Relaxed structures from a DFT study of interstitial H at the I2 stacking fault on (0001) in Re (P63/mmc)

They can include metastable forms and reference structures, such as a clean host or a free molecule. Learned potentials proposed many of the starting structures, and made any amorphous part.

A guest at one site (HRe144), relaxed in r2SCAN:
145
Lattice="8.2762 -4.7783 0 0 9.5565 0 -1.3794 -0.7964 26.7764" pbc="T T T"
Re 6.895 -3.983 2.229
Re 2.756 -1.595 2.231
Re 5.515 -1.594 2.23
Re 1.378 0.795 2.232
Re 4.136 0.795 2.231
Re 6.894 0.795 2.229
Re -0.003 3.184 2.231
Re 2.757 3.184 2.231
Re 5.516 3.184 2.231
Re 1.377 5.573 2.23
Re 4.136 5.573 2.229
Re -0.002 7.963 2.229
Re 4.141 -2.389 4.449
Re 6.898 -2.388 4.448
Re 0.002 0.001 4.45
Re 2.761 0.001 4.447
Re 5.52 0.002 4.45
Re 1.381 2.39 4.447
Re 4.14 2.39 4.448
Re 6.9 2.39 4.449
Re 0.002 4.781 4.449
Re 2.761 4.779 4.45
Re 5.52 4.781 4.449
Re 1.381 7.168 4.448
Re 6.894 -3.983 6.693
Re 2.758 -1.595 6.691
Re 5.517 -1.595 6.693
Re 1.374 0.793 6.696
Re 4.14 0.793 6.697
Re 6.897 0.795 6.693
Re -0.002 3.185 6.691
Re 2.757 3.189 6.697
Re 5.517 3.185 6.69
Re 1.378 5.575 6.693
Re 4.137 5.575 6.693
Re -0.003 7.962 6.693
Re 4.141 -2.396 8.907
Re 6.892 -2.384 8.907
Re 0.003 0.002 8.903
Re 2.761 -0.038 8.876
Re 5.519 0.001 8.904
Re 1.348 2.41 8.876
Re 4.174 2.41 8.876
Re 6.907 2.394 8.907
Re -0.004 4.784 8.907
Re 2.761 4.779 8.904
Re 5.527 4.784 8.907
Re 1.382 7.16 8.907
H 2.759 1.593 9.931
Re 6.893 -3.984 11.163
Re 2.759 -1.59 11.164
Re 5.521 -1.595 11.164
Re 1.354 0.782 11.183
Re 4.162 0.782 11.182
Re 6.9 0.794 11.163
Re 0.003 3.184 11.164
Re 2.759 3.213 11.182
Re 5.514 3.183 11.164
Re 1.379 5.578 11.164
Re 4.138 5.579 11.163
Re -0.004 7.961 11.163
Re 5.518 -3.185 13.378
Re 1.378 -0.799 13.385
Re 4.14 -0.8 13.385
Re 6.896 -0.796 13.376
Re -0.003 1.592 13.385
Re 2.759 1.593 13.371
Re 5.522 1.593 13.386
Re 1.378 3.985 13.385
Re 4.141 3.986 13.386
Re 6.898 3.982 13.376
Re 0.001 6.371 13.378
Re 2.759 6.37 13.376
Re 4.135 -2.392 15.634
Re 6.893 -2.39 15.634
Re -0.002 -0.001 15.634
Re 2.756 0 15.632
Re 5.514 -0.001 15.633
Re 1.378 2.387 15.632
Re 4.134 2.387 15.632
Re 6.895 2.389 15.634
Re -0.004 4.777 15.634
Re 2.756 4.776 15.633
Re 5.517 4.776 15.634
Re 1.377 7.164 15.634
Re 5.519 -3.185 17.846
Re 1.381 -0.796 17.845
Re 4.139 -0.795 17.845
Re 6.898 -0.795 17.849
Re 0.001 1.594 17.845
Re 2.76 1.594 17.848
Re 5.519 1.594 17.846
Re 1.381 3.982 17.845
Re 4.14 3.983 17.846
Re 6.899 3.983 17.849
Re 0.002 6.372 17.846
Re 2.76 6.372 17.849
Re 4.136 -2.39 20.085
Re 6.895 -2.391 20.085
Re -0.001 -0.001 20.085
Re 2.757 -0.001 20.085
Re 5.515 -0.001 20.085
Re 1.377 2.388 20.085
Re 4.136 2.388 20.085
Re 6.895 2.388 20.085
Re -0.002 4.777 20.085
Re 2.757 4.776 20.085
Re 5.515 4.777 20.085
Re 1.377 7.166 20.085
Re 5.52 -3.184 22.308
Re 1.382 -0.795 22.308
Re 4.14 -0.795 22.308
Re 6.899 -0.795 22.307
Re 0.002 1.594 22.308
Re 2.761 1.594 22.306
Re 5.52 1.594 22.308
Re 1.382 3.983 22.308
Re 4.141 3.983 22.308
Re 6.9 3.983 22.307
Re 0.003 6.372 22.308
Re 2.762 6.372 22.307
Re 4.135 -2.391 24.545
Re 6.894 -2.391 24.546
Re -0.003 -0.002 24.546
Re 2.756 -0.002 24.546
Re 5.514 -0.002 24.545
Re 1.377 2.387 24.546
Re 4.135 2.387 24.546
Re 6.894 2.387 24.546
Re -0.003 4.776 24.545
Re 2.755 4.776 24.545
Re 5.514 4.776 24.546
Re 1.376 7.166 24.546
Re 2.762 -3.184 26.767
Re 5.521 -3.183 26.767
Re -1.376 -0.795 26.767
Re 1.383 -0.795 26.766
Re 4.141 -0.795 26.766
Re 0.003 1.595 26.766
Re 2.762 1.595 26.766
Re 5.521 1.595 26.767
Re -1.376 3.984 26.767
Re 1.383 3.983 26.766
Re 4.142 3.984 26.767
Re 0.003 6.372 26.767

A guest at one site (HRe144), relaxed in r2SCAN:
145
Lattice="8.2762 -4.7783 0 0 9.5565 0 -1.3794 -0.7964 26.7764" pbc="T T T"
Re 6.894 -3.984 2.225
Re 2.756 -1.594 2.227
Re 5.516 -1.594 2.227
Re 1.377 0.795 2.227
Re 4.136 0.794 2.225
Re 6.894 0.795 2.225
Re -0.002 3.183 2.227
Re 2.756 3.184 2.225
Re 5.516 3.184 2.229
Re 1.377 5.573 2.227
Re 4.136 5.572 2.225
Re -0.002 7.962 2.225
Re 4.14 -2.388 4.449
Re 0.002 0.001 4.449
Re 4.14 2.39 4.449
Re 0.002 4.779 4.449
Re 6.899 -2.389 4.454
Re 2.761 0.002 4.455
Re 5.52 0.001 4.452
Re 1.382 2.39 4.455
Re 6.9 2.39 4.454
Re 2.761 4.779 4.452
Re 5.52 4.78 4.454
Re 1.381 7.169 4.454
Re 6.896 -3.983 6.693
Re 2.758 -1.594 6.686
Re 5.514 -1.594 6.685
Re 1.378 0.795 6.692
Re 4.138 0.797 6.686
Re 6.896 0.794 6.686
Re -0.001 3.185 6.686
Re 2.759 3.185 6.686
Re 5.516 3.184 6.685
Re 1.377 5.572 6.685
Re 4.136 5.575 6.686
Re -0.001 7.963 6.693
Re 4.143 -2.389 8.91
Re 6.899 -2.382 8.902
Re 0.003 0.001 8.907
Re 2.766 0 8.901
Re 5.52 0.002 8.902
Re 1.383 2.396 8.901
Re 4.139 2.39 8.91
Re 6.896 2.387 8.901
Re 0.003 4.782 8.91
Re 2.762 4.78 8.902
Re 5.515 4.778 8.901
Re 1.387 7.166 8.902
Re 6.867 -3.966 11.129
Re 1.409 0.813 11.128
Re -0.001 7.93 11.129
Re 2.754 -1.591 11.163
Re 5.512 -1.589 11.156
Re 4.144 0.799 11.156
Re 6.895 0.789 11.156
Re -0.001 3.18 11.163
Re 2.764 3.19 11.156
Re 5.522 3.188 11.163
Re 1.38 5.567 11.156
Re 4.131 5.577 11.156
H 0 0 12.268
Re 5.522 -3.188 13.372
Re 1.409 -0.813 13.406
Re 4.145 -0.799 13.379
Re 6.897 -0.79 13.38
Re 0.001 1.626 13.406
Re 2.754 1.59 13.373
Re 5.512 1.588 13.379
Re 1.381 3.989 13.379
Re 4.132 3.979 13.379
Re 6.867 3.964 13.407
Re 0.001 6.376 13.372
Re 2.765 6.367 13.38
Re 4.133 -2.39 15.625
Re 6.889 -2.388 15.634
Re -0.003 -0.002 15.629
Re 2.761 0 15.634
Re 5.515 -0.002 15.633
Re 1.381 2.391 15.634
Re 4.137 2.388 15.625
Re 6.893 2.382 15.634
Re -0.003 4.774 15.625
Re 2.756 4.776 15.633
Re 5.51 4.778 15.634
Re 1.377 7.16 15.634
Re 5.519 -3.185 17.849
Re 1.38 -0.796 17.843
Re 4.14 -0.797 17.849
Re 0.001 1.593 17.843
Re 5.517 1.593 17.849
Re 1.38 3.984 17.849
Re 4.138 3.981 17.849
Re 6.898 3.982 17.843
Re 0.001 6.371 17.849
Re 6.899 -0.794 17.85
Re 2.76 1.593 17.85
Re 2.762 6.372 17.85
Re 4.136 -2.391 20.086
Re 6.895 -2.391 20.081
Re -0.002 -0.001 20.087
Re 2.756 -0.002 20.081
Re 5.515 -0.002 20.083
Re 1.376 2.388 20.081
Re 4.136 2.388 20.086
Re 6.894 2.388 20.081
Re -0.002 4.777 20.086
Re 2.756 4.777 20.083
Re 5.515 4.776 20.081
Re 1.377 7.166 20.081
Re 5.52 -3.185 22.309
Re 1.382 -0.795 22.31
Re 4.14 -0.795 22.31
Re 6.899 -0.796 22.308
Re 0.002 1.594 22.31
Re 2.76 1.593 22.307
Re 5.52 1.594 22.31
Re 1.382 3.983 22.31
Re 4.141 3.983 22.31
Re 6.899 3.983 22.308
Re 0.002 6.373 22.309
Re 2.761 6.372 22.308
Re 4.135 -2.391 24.541
Re 6.894 -2.391 24.544
Re -0.003 -0.002 24.542
Re 2.755 -0.002 24.544
Re 5.514 -0.002 24.544
Re 1.376 2.387 24.544
Re 4.135 2.387 24.54
Re 6.894 2.388 24.544
Re -0.004 4.776 24.541
Re 2.756 4.776 24.544
Re 5.515 4.776 24.544
Re 1.376 7.165 24.544
Re 2.762 -3.184 26.77
Re 5.521 -3.184 26.768
Re -1.376 -0.795 26.77
Re 1.382 -0.795 26.767
Re 4.141 -0.795 26.768
Re 0.003 1.594 26.767
Re 2.762 1.594 26.771
Re 5.52 1.595 26.768
Re -1.376 3.984 26.77
Re 1.382 3.984 26.768
Re 4.141 3.983 26.768
Re 0.003 6.372 26.768

A guest at one site (HRe144), relaxed in r2SCAN:
145
Lattice="8.2762 -4.7783 0 0 9.5565 0 -1.3794 -0.7964 26.7764" pbc="T T T"
Re 6.894 -3.984 2.231
Re 2.756 -1.595 2.232
Re 5.514 -1.595 2.224
Re 1.376 0.794 2.224
Re 4.135 0.795 2.231
Re 6.894 0.794 2.23
Re -0.003 3.183 2.232
Re 2.757 3.183 2.231
Re 5.514 3.183 2.223
Re 1.376 5.572 2.224
Re 4.135 5.573 2.23
Re -0.003 7.962 2.231
Re 6.899 -2.388 4.448
Re 2.76 0.001 4.447
Re 5.52 0 4.448
Re 1.381 2.389 4.447
Re 6.898 2.39 4.448
Re 2.761 4.779 4.448
Re 5.52 4.778 4.448
Re 1.382 7.168 4.448
Re 4.142 -2.388 4.453
Re 0.002 0.001 4.452
Re 4.139 2.389 4.452
Re 0.003 4.78 4.453
Re 6.895 -3.984 6.685
Re 2.756 -1.594 6.687
Re 5.516 -1.594 6.691
Re 1.378 0.795 6.69
Re 4.137 0.794 6.686
Re 6.894 0.795 6.686
Re -0.002 3.183 6.687
Re 2.756 3.185 6.686
Re 5.517 3.184 6.689
Re 1.379 5.573 6.691
Re 4.136 5.572 6.686
Re -0.002 7.962 6.685
Re 4.143 -2.389 8.891
Re 6.898 -2.39 8.903
Re 0.003 0.001 8.899
Re 2.761 0.003 8.902
Re 5.52 0.002 8.902
Re 1.383 2.388 8.902
Re 4.138 2.388 8.891
Re 6.902 2.39 8.902
Re 0.003 4.781 8.891
Re 2.762 4.779 8.902
Re 5.521 4.781 8.902
Re 1.38 7.168 8.903
Re 2.769 -1.6 11.137
Re 0 3.197 11.137
Re 5.506 3.178 11.135
Re 6.898 -3.984 11.155
Re 5.522 -1.6 11.156
Re 1.378 0.795 11.154
Re 4.132 0.794 11.157
Re 6.899 0.802 11.157
Re 2.754 3.18 11.157
Re 1.376 5.581 11.156
Re 4.145 5.573 11.157
Re -0.001 7.964 11.155
Re 1.48 -0.854 13.333
Re 0.001 1.707 13.333
Re 6.797 3.923 13.333
Re 5.524 -3.19 13.375
Re 4.152 -0.802 13.375
Re 6.897 -0.784 13.375
Re 2.754 1.589 13.374
Re 5.507 1.584 13.375
Re 1.382 3.996 13.375
Re 4.125 3.976 13.375
Re 0 6.378 13.375
Re 2.77 6.363 13.375
H 0 -0.001 13.95
Re 4.134 -2.39 15.638
Re 6.893 -2.388 15.628
Re 2.76 -0.002 15.628
Re 5.515 -0.002 15.633
Re 1.379 2.391 15.628
Re 4.137 2.388 15.639
Re 6.893 2.383 15.629
Re -0.002 4.774 15.638
Re 2.757 4.776 15.633
Re 5.511 4.777 15.629
Re 1.379 7.162 15.628
Re -0.002 -0.002 15.774
Re 5.521 -3.185 17.836
Re 2.76 1.593 17.837
Re 0.002 6.373 17.836
Re 1.392 -0.802 17.851
Re 4.141 -0.794 17.851
Re 6.897 -0.796 17.85
Re 0.002 1.606 17.851
Re 5.521 1.591 17.851
Re 1.384 3.982 17.851
Re 4.139 3.985 17.851
Re 6.887 3.976 17.852
Re 2.76 6.37 17.85
Re 4.135 -2.39 20.077
Re 6.891 -2.39 20.1
Re -0.001 -0.001 20.081
Re 2.759 0 20.1
Re 5.516 -0.001 20.094
Re 1.381 2.388 20.1
Re 4.137 2.388 20.077
Re 6.896 2.384 20.1
Re -0.002 4.776 20.077
Re 2.757 4.777 20.094
Re 5.514 4.779 20.1
Re 1.376 7.162 20.1
Re 5.519 -3.183 22.308
Re 1.38 -0.794 22.305
Re 4.142 -0.798 22.31
Re 6.902 -0.793 22.31
Re 0.003 1.592 22.305
Re 2.763 1.595 22.308
Re 5.518 1.594 22.309
Re 1.381 3.985 22.31
Re 4.14 3.98 22.309
Re 6.901 3.984 22.305
Re 0.003 6.37 22.308
Re 2.764 6.373 22.31
Re 6.894 -2.391 24.543
Re 2.756 -0.003 24.543
Re 5.514 -0.002 24.546
Re 1.376 2.387 24.543
Re 6.893 2.387 24.543
Re 2.756 4.776 24.546
Re 5.514 4.775 24.543
Re 1.377 7.165 24.543
Re 4.136 -2.392 24.555
Re -0.003 -0.002 24.561
Re 4.134 2.386 24.554
Re -0.003 4.777 24.555
Re 2.761 -3.185 26.767
Re 5.522 -3.185 26.768
Re -1.377 -0.796 26.765
Re 1.383 -0.795 26.767
Re 4.141 -0.794 26.768
Re 0.003 1.594 26.767
Re 2.761 1.593 26.764
Re 5.522 1.594 26.769
Re -1.377 3.982 26.767
Re 1.384 3.982 26.768
Re 4.142 3.984 26.769
Re 0.003 6.374 26.768

A guest at one site (HRe144), relaxed in r2SCAN:
145
Lattice="8.2762 -4.7783 0 0 9.5565 0 -1.3794 -0.7964 26.7764" pbc="T T T"
Re 6.894 -3.983 2.223
Re 2.756 -1.594 2.223
Re 5.515 -1.595 2.223
Re 1.377 0.795 2.224
Re 4.136 0.795 2.224
Re 6.895 0.796 2.223
Re -0.003 3.184 2.223
Re 2.756 3.185 2.224
Re 5.515 3.184 2.223
Re 1.376 5.573 2.223
Re 4.136 5.573 2.223
Re -0.002 7.962 2.223
Re 4.141 -2.389 4.453
Re 6.897 -2.387 4.454
Re 0.001 0.001 4.453
Re 2.761 -0.003 4.455
Re 5.521 0.001 4.453
Re 1.378 2.393 4.455
Re 4.144 2.393 4.454
Re 6.901 2.391 4.454
Re 0.001 4.781 4.453
Re 2.761 4.781 4.453
Re 5.521 4.781 4.454
Re 1.381 7.167 4.454
Re 6.888 -3.985 6.69
Re 2.758 -1.59 6.687
Re 5.522 -1.599 6.69
Re 1.35 0.78 6.665
Re 4.166 0.779 6.665
Re 6.903 0.794 6.69
Re 0.002 3.183 6.687
Re 2.758 3.218 6.665
Re 5.513 3.183 6.687
Re 1.376 5.582 6.69
Re 4.139 5.582 6.69
Re -0.007 7.958 6.69
H 2.759 1.593 7.798
Re 4.142 -2.394 8.91
Re 6.893 -2.384 8.909
Re 0.005 0.003 8.91
Re 2.761 -0.034 8.929
Re 5.518 0.003 8.91
Re 1.351 2.409 8.929
Re 4.172 2.409 8.929
Re 6.906 2.394 8.909
Re -0.003 4.784 8.91
Re 2.762 4.777 8.91
Re 5.526 4.784 8.909
Re 1.382 7.162 8.909
Re 6.896 -3.983 11.158
Re 2.759 -1.591 11.16
Re 5.519 -1.592 11.158
Re 1.38 0.797 11.155
Re 4.138 0.797 11.155
Re 6.897 0.795 11.158
Re 0.001 3.185 11.16
Re 2.759 3.186 11.155
Re 5.516 3.185 11.16
Re 1.381 5.576 11.158
Re 4.137 5.576 11.158
Re -0.002 7.964 11.158
Re 5.517 -3.185 13.379
Re 1.379 -0.797 13.379
Re 4.139 -0.797 13.379
Re 6.896 -0.796 13.382
Re -0.001 1.593 13.379
Re 2.759 1.593 13.378
Re 5.518 1.593 13.379
Re 1.379 3.983 13.379
Re 4.139 3.983 13.379
Re 6.898 3.983 13.382
Re 0 6.371 13.379
Re 2.759 6.37 13.382
Re 4.136 -2.391 15.627
Re 6.894 -2.39 15.627
Re -0.002 -0.001 15.627
Re 2.757 -0.001 15.626
Re 5.515 -0.001 15.627
Re 1.377 2.388 15.626
Re 4.136 2.388 15.626
Re 6.894 2.388 15.627
Re -0.003 4.777 15.627
Re 2.756 4.777 15.627
Re 5.515 4.777 15.627
Re 1.377 7.166 15.627
Re 5.519 -3.184 17.846
Re 1.381 -0.795 17.846
Re 4.14 -0.795 17.846
Re 6.898 -0.795 17.845
Re 0.002 1.594 17.846
Re 2.76 1.594 17.845
Re 5.519 1.594 17.846
Re 1.381 3.983 17.846
Re 4.14 3.983 17.846
Re 6.899 3.983 17.845
Re 0.002 6.372 17.846
Re 2.761 6.372 17.845
Re 4.136 -2.39 20.08
Re 6.895 -2.39 20.08
Re -0.002 -0.001 20.079
Re 2.757 -0.001 20.079
Re 5.515 -0.001 20.079
Re 1.378 2.388 20.079
Re 4.136 2.388 20.079
Re 6.895 2.388 20.08
Re -0.002 4.778 20.08
Re 2.757 4.777 20.079
Re 5.515 4.777 20.08
Re 1.377 7.167 20.08
Re 5.52 -3.184 22.308
Re 1.382 -0.795 22.308
Re 4.14 -0.795 22.308
Re 6.899 -0.795 22.307
Re 0.002 1.594 22.308
Re 2.761 1.594 22.307
Re 5.52 1.595 22.308
Re 1.382 3.983 22.308
Re 4.141 3.983 22.308
Re 6.9 3.984 22.308
Re 0.003 6.373 22.308
Re 2.761 6.372 22.307
Re 4.135 -2.391 24.539
Re 6.894 -2.391 24.539
Re -0.004 -0.002 24.54
Re 2.755 -0.002 24.54
Re 5.514 -0.002 24.539
Re 1.376 2.387 24.54
Re 4.134 2.387 24.54
Re 6.893 2.387 24.54
Re -0.003 4.777 24.539
Re 2.755 4.777 24.539
Re 5.514 4.776 24.54
Re 1.376 7.166 24.539
Re 2.762 -3.183 26.769
Re 5.521 -3.184 26.768
Re -1.377 -0.795 26.769
Re 1.382 -0.794 26.769
Re 4.141 -0.795 26.768
Re 0.003 1.594 26.769
Re 2.761 1.594 26.77
Re 5.52 1.594 26.768
Re -1.376 3.984 26.769
Re 1.382 3.984 26.768
Re 4.14 3.983 26.768
Re 0.003 6.373 26.768

A guest at one site (HRe144), relaxed in r2SCAN:
145
Lattice="8.2762 -4.7783 0 0 9.5565 0 -1.3794 -0.7964 26.7764" pbc="T T T"
H 2.758 1.593 1.104
Re 6.886 -3.986 2.23
Re 2.756 -1.592 2.233
Re 5.521 -1.599 2.23
Re 6.901 0.792 2.23
Re -0.001 3.183 2.233
Re 5.512 3.183 2.233
Re 1.375 5.581 2.23
Re 4.136 5.581 2.23
Re -0.009 7.958 2.23
Re 1.349 0.779 2.256
Re 4.163 0.779 2.256
Re 2.756 3.217 2.256
Re 4.14 -2.389 4.454
Re 6.897 -2.387 4.453
Re 0.001 0.001 4.453
Re 2.76 -0.003 4.451
Re 5.52 0.001 4.453
Re 1.378 2.392 4.451
Re 4.143 2.392 4.451
Re 6.9 2.391 4.453
Re 0.001 4.781 4.454
Re 2.76 4.781 4.453
Re 5.52 4.78 4.453
Re 1.381 7.167 4.453
Re 6.894 -3.982 6.696
Re 2.756 -1.594 6.696
Re 5.515 -1.595 6.697
Re 1.377 0.795 6.696
Re 4.136 0.795 6.695
Re 6.895 0.796 6.696
Re -0.002 3.184 6.696
Re 2.756 3.185 6.695
Re 5.515 3.184 6.696
Re 1.376 5.574 6.697
Re 4.137 5.574 6.696
Re -0.002 7.962 6.696
Re 4.14 -2.387 8.908
Re 6.899 -2.388 8.908
Re 0.002 0.001 8.906
Re 2.761 0.002 8.905
Re 5.52 0.001 8.907
Re 1.382 2.39 8.905
Re 4.139 2.39 8.905
Re 6.898 2.39 8.908
Re 0.002 4.78 8.908
Re 2.761 4.78 8.907
Re 5.519 4.779 8.908
Re 1.381 7.169 8.908
Re 6.896 -3.982 11.161
Re 2.758 -1.593 11.161
Re 5.517 -1.593 11.161
Re 1.378 0.796 11.161
Re 4.137 0.796 11.161
Re 6.896 0.796 11.161
Re -0.001 3.186 11.161
Re 2.758 3.185 11.161
Re 5.516 3.185 11.161
Re 1.379 5.575 11.161
Re 4.137 5.575 11.161
Re -0.001 7.964 11.161
Re 5.517 -3.185 13.377
Re 1.379 -0.796 13.376
Re 4.137 -0.796 13.376
Re 6.896 -0.796 13.377
Re 0 1.593 13.376
Re 2.759 1.593 13.376
Re 5.517 1.593 13.377
Re 1.379 3.982 13.376
Re 4.138 3.982 13.377
Re 6.897 3.983 13.377
Re 0 6.371 13.377
Re 2.759 6.371 13.377
Re 4.136 -2.391 15.629
Re 6.895 -2.391 15.629
Re -0.003 -0.001 15.63
Re 2.756 -0.001 15.629
Re 5.515 -0.001 15.629
Re 1.377 2.388 15.629
Re 4.135 2.388 15.63
Re 6.894 2.388 15.629
Re -0.003 4.778 15.629
Re 2.756 4.777 15.629
Re 5.514 4.777 15.629
Re 1.377 7.167 15.629
Re 5.519 -3.184 17.842
Re 1.381 -0.795 17.842
Re 4.14 -0.795 17.842
Re 6.898 -0.795 17.841
Re 0.002 1.594 17.842
Re 2.761 1.594 17.842
Re 5.52 1.595 17.842
Re 1.381 3.983 17.842
Re 4.14 3.983 17.842
Re 6.899 3.984 17.842
Re 0.002 6.372 17.842
Re 2.761 6.372 17.841
Re 4.136 -2.39 20.081
Re 6.895 -2.39 20.082
Re -0.001 0 20.084
Re 2.757 0 20.084
Re 5.515 0 20.081
Re 1.378 2.388 20.084
Re 4.136 2.388 20.082
Re 6.895 2.389 20.082
Re -0.002 4.777 20.081
Re 2.757 4.777 20.081
Re 5.516 4.778 20.082
Re 1.378 7.166 20.082
Re 5.519 -3.184 22.302
Re 1.382 -0.795 22.302
Re 4.141 -0.794 22.302
Re 6.9 -0.793 22.302
Re 0.003 1.595 22.302
Re 2.762 1.595 22.302
Re 5.521 1.594 22.302
Re 1.382 3.984 22.302
Re 4.141 3.985 22.302
Re 6.9 3.984 22.303
Re 0.002 6.372 22.302
Re 2.763 6.373 22.302
Re 4.136 -2.392 24.544
Re 6.893 -2.39 24.543
Re -0.007 -0.003 24.547
Re 2.759 -0.004 24.547
Re 5.516 -0.002 24.544
Re 1.376 2.391 24.547
Re 4.135 2.388 24.544
Re 6.892 2.386 24.544
Re -0.004 4.778 24.544
Re 2.756 4.778 24.544
Re 5.513 4.776 24.544
Re 1.376 7.165 24.543
Re 1.382 -0.828 26.741
Re -0.027 1.611 26.741
Re 2.789 1.611 26.741
Re 5.512 -3.18 26.767
Re -1.375 -0.793 26.764
Re 4.138 -0.793 26.764
Re 6.893 -0.79 26.766
Re 5.528 1.598 26.766
Re 1.382 3.981 26.764
Re 4.147 3.989 26.766
Re 0.002 6.364 26.767
Re 2.762 6.365 26.766

A guest at one site (HRe144), relaxed in r2SCAN:
145
Lattice="8.2762 -4.7783 0 0 9.5565 0 -1.3794 -0.7964 26.7764" pbc="T T T"
Re 6.894 -2.387 -0.002
Re 1.38 7.164 -0.002
H -0.002 -0.001 1.604
Re 2.759 -1.595 2.23
Re 5.504 -1.589 2.23
Re 4.146 0.802 2.23
Re 6.895 0.783 2.23
Re -0.003 3.187 2.23
Re 2.767 3.189 2.23
Re 5.512 3.183 2.23
Re 1.375 5.562 2.23
Re 4.125 5.58 2.23
Re 6.827 -3.944 2.28
Re 1.445 0.834 2.281
Re -0.003 7.885 2.28
Re 4.137 -2.386 4.468
Re 6.896 -2.383 4.453
Re 0.001 0.001 4.462
Re 2.766 0.001 4.452
Re 5.52 0.001 4.459
Re 1.384 2.395 4.452
Re 4.143 2.392 4.467
Re 6.896 2.385 4.452
Re 0.002 4.776 4.468
Re 2.761 4.78 4.459
Re 5.513 4.78 4.452
Re 1.384 7.164 4.453
Re 6.895 -3.983 6.695
Re 2.757 -1.594 6.705
Re 5.516 -1.593 6.7
Re 1.378 0.796 6.694
Re 4.136 0.794 6.699
Re 6.894 0.796 6.7
Re -0.002 3.185 6.705
Re 2.756 3.185 6.699
Re 5.515 3.184 6.704
Re 1.379 5.574 6.7
Re 4.136 5.573 6.7
Re -0.002 7.963 6.695
Re 4.141 -2.387 8.907
Re 6.899 -2.388 8.912
Re 0.003 0.002 8.898
Re 2.761 0.002 8.912
Re 5.52 0.002 8.914
Re 1.382 2.391 8.912
Re 4.141 2.391 8.907
Re 6.9 2.391 8.912
Re 0.003 4.78 8.907
Re 2.762 4.779 8.914
Re 5.52 4.78 8.912
Re 1.381 7.169 8.912
Re 6.898 -3.983 11.163
Re 2.76 -1.593 11.161
Re 5.519 -1.593 11.163
Re 1.379 0.797 11.164
Re 4.137 0.796 11.163
Re 6.896 0.796 11.162
Re 0 3.187 11.161
Re 2.758 3.185 11.163
Re 5.517 3.186 11.161
Re 1.38 5.576 11.163
Re 4.138 5.575 11.162
Re -0.001 7.966 11.163
Re 5.517 -3.186 13.374
Re 1.379 -0.796 13.374
Re 4.138 -0.796 13.375
Re 6.897 -0.797 13.383
Re 0 1.593 13.374
Re 2.759 1.593 13.383
Re 5.517 1.593 13.374
Re 1.379 3.982 13.375
Re 4.138 3.982 13.374
Re 6.896 3.982 13.383
Re -0.001 6.372 13.374
Re 2.758 6.371 13.383
Re 4.137 -2.39 15.629
Re 6.894 -2.392 15.629
Re -0.002 -0.001 15.629
Re 2.755 -0.003 15.629
Re 5.513 0 15.628
Re 1.375 2.388 15.629
Re 4.136 2.388 15.63
Re 6.894 2.386 15.63
Re -0.002 4.778 15.629
Re 2.756 4.775 15.628
Re 5.514 4.778 15.63
Re 1.375 7.167 15.629
Re 5.518 -3.185 17.847
Re 1.382 -0.795 17.847
Re 4.14 -0.795 17.844
Re 6.898 -0.796 17.829
Re 0.002 1.594 17.847
Re 2.76 1.594 17.83
Re 5.519 1.593 17.847
Re 1.381 3.983 17.844
Re 4.139 3.983 17.847
Re 6.899 3.983 17.825
Re 0.001 6.372 17.847
Re 2.76 6.372 17.829
Re 4.132 -2.391 20.079
Re 6.895 -2.387 20.08
Re -0.005 -0.003 20.083
Re 2.757 0.003 20.08
Re 5.517 -0.004 20.079
Re 1.381 2.387 20.08
Re 4.133 2.387 20.08
Re 6.895 2.39 20.083
Re -0.005 4.774 20.079
Re 2.755 4.781 20.079
Re 5.517 4.776 20.083
Re 1.38 7.165 20.08
Re 5.519 -3.181 22.287
Re 1.384 -0.797 22.286
Re 4.14 -0.795 22.296
Re 6.899 -0.795 22.318
Re 0.002 1.597 22.286
Re 2.761 1.594 22.319
Re 5.517 1.593 22.287
Re 1.382 3.983 22.296
Re 4.138 3.982 22.287
Re 6.9 3.984 22.317
Re 0.005 6.371 22.287
Re 2.761 6.372 22.318
Re 4.137 -2.389 24.542
Re 6.893 -2.394 24.547
Re 0.01 0.006 24.531
Re 2.756 -0.005 24.543
Re 5.511 -0.001 24.542
Re 1.373 2.389 24.543
Re 4.138 2.389 24.548
Re 6.893 2.373 24.531
Re 0 4.778 24.542
Re 2.754 4.773 24.542
Re 5.501 4.784 24.531
Re 1.373 7.167 24.547
Re 6.899 3.983 26.618
Re 2.755 -3.18 26.751
Re 1.385 -0.79 26.773
Re 4.141 -0.795 26.77
Re 0.008 1.595 26.773
Re 2.768 1.598 26.751
Re 5.522 1.589 26.773
Re -1.376 3.976 26.751
Re 1.382 3.984 26.77
Re 4.137 3.988 26.773
